Computed values

tetragonal Ba2ZrRuO6 (P4/mmm) / r2SCAN / E_f -2.85 eV per atom
monoclinic ordered Sn0.5Ge1.5SiN4 (Pm), sheared by +4.5% between the [001] and [010] axes / PBE (remark: doubtful) / hole effective mass (harmonic mean over directions) 2.029 m_e
tetrataenite (NiFe) / PBEsol / length of lattice vector a 2.467 Å / c lattice constant 3.533 Å / density 8.847 g/cm3 / mean nearest-neighbour distance 2.467 Å / shortest center-to-vertex distance in the Ni coordination polyhedron 2.467 Å / longest Ni–neighbour distance in the first coordination sphere 2.483 Å [measured: a = 2.533, c = 3.582 Å (tetrataenite, tetraauricupride type, primitive tetragonal cell, Z=1); NiFe (tetrataenite, P4/mmm): density 8.28 g/cm³]
orthorhombic ordered BaCd0.5Hg0.5Te2 (Pmn2_1) / PBEsol / density 6.231 g/cm3 / mean nearest-neighbour distance 2.937 Å / length of lattice vector a 4.608 Å / cell parameter along the b axis 8.325 Å / c lattice constant 15.26 Å / d_avg (Te site to first-shell neighbours) 2.778 Å
tetragonal ordered Mg0.5Zn0.5Cu3 (P4/mmm), (110)-plane biaxial strain: +0.8% / PBEsol / V/N 12.4 Å^3/atom
Cu (Fm-3m), +2% biaxial strain in the (001) plane / revPBE (remark: doubtful: the differences between the cells may be largely numerical noise or rounding) / density of states within about 0.2 eV of the Fermi energy 0.295 states/eV per atom
monoclinic ordered Sn0.5Si1.5GeC (Pm), (010)-plane biaxial strain: +1.6%, cell clamped out of plane / r2SCAN / theoretical VBM–CBM gap 0.00 eV
orthorhombic Ba2SI2 (Ibam), +3% [010] uniaxial strain / PET-MAD-S 1.6 (machine-learned potential) / V/N 44.8 Å^3/atom
rhombohedral Li2NbAsO6 (R3) / PW91 (remark: doubtful) / hole effective mass (harmonic mean over directions) 3.425 m_e
cubic double perovskite Sr2MgWO6, at 2 gigapascals / PBEsol (remark: doubtful) / average electron effective mass 1.04 m_e
ScCrInC (P-6m2) / PBEsol / V/N 14.7 Å^3/atom
rock-salt SrO, -1% [001] uniaxial strain / SCAN / E_strained − E_unstrained 0.966 meV/atom / uniaxial stress (+ tensile, − compressive) -1.765 GPa